First-principles data

ωB97M-V/SMD//B3LYP-D4 with no outer waters run on aqueous [Cr(H2O)6]²⁺ ion, octahedral geometry, quintet state finished: HOMO energy = -8.151 eV, LUMO energy (may be a diffuse state) = 0.286 eV, continuum solvation energy = -889.1 kJ/mol, dipole moment (about the center of mass) = 3.46 D
RPBE ΔSCF on r2SCAN+rVV10 geometries run on bare Ir(111), Cl atom (bonded to 3 Ir of the surface) of reacted MoOCl4 (split into Cl3MoO (on Ir) and Cl (on Ir)), coverage 0.98 per nm² (remark: its lab check passed, but had no case like this; other products may be lower) finished: core-level Cl 2p3/2 binding energy (from the Fermi level, calibrated to one measured line) = 198.81 eV
r2SCAN+rVV10//rev-vdW-DF2 run on cyclo-CCHCH(O)CHCHCH_ads at the Mo(110) surface (remark: the same calculation in rev-vdW-DF2 missed its lab check; some starts fell apart, so it may be short-lived) finished: formation energy (against H2O(g), CH4(g) and H2(g)) = 4.93 eV
r2SCAN+rVV10//rev-vdW-DF2 run on CN adspecies on the Al termination of Al3Ta(110) (remark: the same calculation in rev-vdW-DF2 missed its lab check) finished: formation energy (against CH4(g), NH3(g) and H2(g)) = 2.57 eV
rev-vdW-DF2//r2SCAN+rVV10 run on 4H-polytype SiC(0001) covered by H, reaction SiH4(g) + H* → SiH3* + H2(g) (exchange with a surface group; the molecule's Si atom gives one of its own H atoms to the leaving group, and takes the surface's) at a surface Si atom, surface supercell of 0.98 nm² (remark: not checked against measurements; the saddle covers only part of the step) finished: activation barrier (from the adsorbed state) = 2.25 eV, transition-state energy (relative to the separated reactants) = 2.11 eV, reverse barrier (from the adsorbed products) = 0.47 eV, overall barrier (largest rise from any state to a later one, desorption included) = 2.25 eV
LAK on r2SCAN geometries run on amorphous In-Ga-Zn oxide (In:Ga:Zn = 2:2:1), Ga atom (bonded to 4 O; 3.78 Å from the defect) at interstitial H (charge -1; as H on metal; nearest metals Zn at 1.6 Å, In at 2.3 Å, In at 2.6 Å, Ga at 3.4 Å and In at 3.6 Å) (remark: such values missed their lab check; a learned potential made the glass; usually not the lowest form at this charge) finished: quadrupole coupling C_Q of ⁷¹Ga = 16.5 MHz
PBE0-D3(BJ)/SMD//B3LYP-D4 run on aqueous Si–N hydrolysis of the Si(OH)3-NH2 cluster model of SiN_x with water as the attacking species, neat H₂O, associative path, 2 added explicit H₂O (remark: this method missed its lab check; the change with temperature is unreliable; ωB97M-V's Si-N barriers are far below those from measured etch rates) finished: log10 of the Eyring rate per bond in s⁻¹ (80 °C, in pure water) = 4.0, log10 of the Eyring rate per bond in s⁻¹ (160 °C, in pure water) = 3.9
rev-vdW-DF2 run on the reaction AlCl3* → AlCl2* + Cl* on Al-terminated γ-TiAl(110) (remark: this method missed its lab check) finished: activation barrier from the adsorbed reactant = 0.22 eV, energy of the transition state relative to the gas-phase reactant = -1.78 eV
r2SCAN on r2SCAN+rVV10 geometries run on amorphous Al2O3 with 7.2 OH groups/nm², surface Al atom (bonded to 5 O, and to O of the adsorbate; 1.8 Å below the adsorbate-free surface's top heavy atom) beside intact adsorbed Hf(OMe)4, areal coverage of 0.90 per square nanometer (remark: one small patch, and a learned potential made the glass; the surface is metastable, as it has a lower form; partly dissociated, with a bond stretched by over 18%; a bond of the surface opens) finished: Bader charge of Al (ground state) = 2.51 e, Bader charge of Al (with the core hole, counting its charge) = 2.95 e
transition-state theory on rev-vdW-DF2//r2SCAN+rVV10 run on pristine Ru(0001), reaction HfCp(NMe2)3 → C11H22HfN3* + H* (by C-H scission; HfCp(NMe2)3 = (cyclopentadienyl)tris(dimethylamido)hafnium) at a full inhibitor layer of ethanol (bound by EtOH → C2H5O* + ½ H2; 5.7 per nm²), less one molecule per cell,, 1.57 nm² slab cell, gas phase at 10 Pa (remark: not checked against measurements; an unconfirmed saddle; the inhibitors move aside, over an unknown barrier; with estimated vibrations) finished: log10 of the rate constant of the reaction from the adsorbed state in s⁻¹ (250 °C) = -1.1
PBEsol run on cubic indium monophosphide (F-43m), F dopant on a P site, neutral charge state, relaxed off-site F, interstitial-vacancy-like configuration (remark: rough, as an atom is too loosely held to be harmonic) finished: stretching force constant between F and In (the 2 nearest In among the neighbors of F and of its starting site) = 3.4 eV/Å², stretching force constant between F and In (the 3rd nearest In among the neighbors of F and of its starting site) = -0.1 eV/Å², stretching force constant between F and In (the 4th nearest In among the neighbors of F and of its starting site) = -0.2 eV/Å²
HSE06 run on cubic BAs (F-43m), Cu on B's site (remark: this method missed its lab check on levels) finished: emission width at 300 K (electron capture at charge -1) = 0.27 eV
PBEsol ΔSCF on r2SCAN geometries run on α-quartz silicon(IV) oxide, As dopant on a Si site complexed with a S dopant on an O site, charge -1, atom: As with 3 O at 1.82 to 1.99 Å and 1 S at 2.28 Å, part of the defect (remark: such values missed their lab check) finished: core-level As 3d binding-energy shift (relative to As on Si's site at charge +1) = -4.89 eV
optB88-vdW//rev-vdW-DF2 run on reaction Ti(CH3CH(CH3)O)3(NH2)* + H* → Ti(CH3CH(CH3)O)2(NH2)* + CH3CH(CH3)OH* on N/Ti-terminated TiN(100) (remark: the same calculation in rev-vdW-DF2 missed its lab check; the saddle is only one stage's, and another may be higher; DFT didn't follow the whole path) finished: activation barrier from the separately adsorbed reactants = 1.98 eV
r2SCAN+rVV10//rev-vdW-DF2 run on reaction Pt(acac)* + H* → Pt* + Hacac* on Si-terminated PtSi(011) (axes b < a < c), Hacac: acetylacetone (enol), acac: acetylacetonate (remark: the same calculation in rev-vdW-DF2 missed its lab check; the barrier may be far too high, as the path may not begin at the reactant's lowest pose) finished: activation barrier from the separately adsorbed reactants = 2.29 eV
scalar-relativistic PBE0 run on K + Y system (two neutral atoms in free space), lowest-energy spin-unrestricted solution found (remark: unlike r2SCAN's) finished: net number of unpaired spins (1 Å apart) = 4, net number of unpaired spins (1.2 Å apart) = 2, net number of unpaired spins (1.3 Å apart) = 2
r2SCAN ΔSCF on r2SCAN+rVV10 geometries run on a-Si3N4 with 4.3 NH2/nm² and 4.3 NH/nm², O atom (bonded to 2 O) of intact adsorbed O3, areal coverage of 0.86 per square nanometer (remark: its lab check passed, but had no case like this; one small patch, and a learned potential made the glass; the surface is metastable, as it has a lower form; at best metastable, as a reacted form is lower; less sure, as electrons probably drifted into a level that the hole pulls down) finished: core-level O 1s binding energy (from the vacuum level of the adsorbate-free surface, calibrated to one measured line) = 537.91 eV
HSE06 on r2SCAN geometries run on underdense amorphous InGaZnO4 of density 4.75 g/cm³, H atom (neighbours Ga at 1.54 Å (which has 3 O); nearest O at 2.62 and 2.85 Å) at an O vacancy holding one H (charge -1; as H on metal; the missing O was bonded to 1 In, 1 Ga and 1 Zn; nearest metals In at 1.7 Å, Zn at 1.8 Å, Ga at 2.3 Å, In at 3.7 Å and In at 4.2 Å) (remark: such values missed their lab check, which had only other elements; a learned potential made the glass; metals trap two of the electrons, and in HSE06 such forms are almost never as stable as charge +1) finished: quadrupole coupling C_Q of ²H = 0.079 MHz, field-gradient asymmetry η = 0.06
r2SCAN+rVV10 run on isolated slab with 5 metal-atom layers built from bulk P21/c Hf0.5Zr0.5O2 in the (111) orientation, alternating Hf and Zr planes, 1 O adsorbed as peroxide on each surface per 49 Å² cell (remark: not checked against measurements; rough) finished: energy of a triplet state above the singlet = 3.3 eV
r2SCAN run on B4C (tetraboron carbide) (Cm), interstitial Al finished: distance from the Al atom to its nearest neighbour, C (charge +3) = 1.88 Å, distance from the Al atom to its nearest neighbour, C (charge +2) = 1.89 Å, distance from the Al atom to its nearest neighbour, B (charge +1) = 1.91 Å, distance from the Al atom to its nearest neighbour, C (charge -1) = 1.92 Å, distance from the Al atom to its nearest neighbour, C (charge -2) = 1.94 Å
optB88-vdW//rev-vdW-DF2 run on splitting of surface-bound Ta(CH3)3(NH3)Cl2 into surface-bound Ta(CH3)2(NH3)Cl2 and CH3 on the nitrogen-terminated (10-11) face of the epsilon phase of TaN (remark: this method puts whole depositions too far uphill) finished: reaction energy (each species adsorbed separately) = -1.35 eV
RPBE//rev-vdW-DF2 run on the reaction Al(C2H5)2* + RhCl(CO)2* → Al(C2H5)2Cl* + Rh(CO)2* on Al/Rh-terminated RhAl(110) (remark: this method puts whole depositions too far uphill) finished: reaction energy (each species adsorbed separately) = -0.83 eV
r2SCAN+rVV10 run on rutile TiO2/ZrO2 (001) superlattice, 7 and 1 cation planes in turn, stress-free, space group Pmna (remark: not checked against measurements) finished: effective coordination number of Zr = 6, largest displacement of Zr from its ideal site = 0.00 Å, largest displacement of O from its ideal site = 0.13 Å
PBEsol on r2SCAN geometries run on Mo(110)/m-HfO2(010)/Mo(110) MIM structure with 5.6 added oxygen atoms per nm², O vacancy (1.9 Å into the monoclinic HfO2(010) from the electrode's outer plane; nearest its centre are Mo at 2.0 Å, Hf at 2.0 Å and Hf at 2.1 Å) in a stack (remark: atoms' shifts narrowly missed their lab check; one small model of the interface) finished: initial-state O 1s binding-energy shift caused by the defect (one atom 2.9 Å from the defect's centre) = 0.18 eV, initial-state O 1s binding-energy shift caused by the defect (one atom 3.0 Å from the defect's centre) = 0.22 eV, initial-state O 1s binding-energy shift caused by the defect (one atom 3.1 Å from the defect's centre) = 0.06 eV, initial-state O 1s binding-energy shift caused by the defect (one atom 3.2 Å from the defect's centre) = 0.03 eV, initial-state Mo 3d binding-energy shift caused by the defect (one atom 3.2 Å from the defect's centre) = 0.03 eV, initial-state O 1s binding-energy shift caused by the defect (one atom 3.3 Å from the defect's centre) = 0.04 eV
RPBE on rescaled rev-vdW-DF2 geometries run on substitutional Ag at the Sc site 4.9 Å below the Al/Sc-terminated Al3Sc(111) surface (remark: the same calculation in rev-vdW-DF2 missed its lab check on pure metals) finished: substitution energy (Ag taken from solid Ag, Sc returned to solid Sc) = 2.54 eV
r2SCAN+rVV10 run on 4-atom Ta nanocluster on a single-layer 1T-HfS2 nanosheet, lowest-energy structure found, unreacted with the surface (remark: this method missed its lab check; a much lower form may have been missed; rests on an intact structure that is metastable against reacting with the surface) finished: energy to detach one atom as an isolated adatom = 1.51 eV
PBEsol run on bcc-W(110)/S/bcc-W(110) with an interfacial S areal density of 7 nm⁻², stack given from the bottom upwards, close-packed rows aligned (remark: the same calculation in r2SCAN missed its lab check; an idealized interface; the parted faces rebuild) finished: work of separation (at the weakest cut) = 3.75 J/m²
r2SCAN-D4/SMD//B3LYP-D4 run on F⁻-induced Si–Si bond breaking in water at a SiF2-Si edge position of the H-passivated Si10 cage mimicking Si(100), plus 3 explicit H2O, etchant conc. 1 M, proceeding associatively (remark: this method missed its lab check; no saddle was found, so a constrained structure stands in for it; in ωB97M-V/SMD it lies below a neighboring minimum, so is no barrier from that side) finished: Gibbs energy of the first transition state relative to the separated reactants (Si-F forms, 25 °C) = 28.5 kJ/mol
rev-vdW-DF2//PBE0-D3(BJ) run on the gas-phase reaction AlH2(iPr-amd) → AlH(CH3CH(CH3)NC(CH2)NCH(CH3)CH3) + H2, iPr-amd: N,N'-diisopropylacetamidinate (remark: not checked against measurements) finished: reaction enthalpy at 298 K = 144.9 kJ/mol
HSE06 run on zinc-blende Ge0.5Si0.5, O dopant on a Ge site finished: distance from the O atom to its nearest neighbour, Si (charge 0) = 1.70 Å, displacement of the O atom from the lattice site (charge 0) = 0.99 Å, distance from the O atom to its nearest neighbour, Si (charge -1) = 1.68 Å, displacement of the O atom from the lattice site (charge -1) = 1.26 Å
r2SCAN+rVV10 run on B1-phase Al0.67Sc0.33N with Ga occupying 25% of cation sites, fully relaxed Al20Sc16Ga12N48 supercell, one special quasi-random structure finished: effective coordination number of Al = 5.9, mean bond length of Al = 2.076 Å, effective coordination number of Sc = 5.9, mean bond length of Sc = 2.174 Å, effective coordination number of Ga = 5.8, mean bond length of Ga = 2.117 Å
HSE06 on r2SCAN geometries run on amorphous In-Ga-Zn-O (In:Ga:Zn = 3:1:2), O atom (bonded to 4 In at 2.10 to 2.55 Å), defect-free quenched configuration #4 (remark: such values missed their lab check; a learned potential made the glass) finished: quadrupole coupling C_Q of ¹⁷O = 3.32 MHz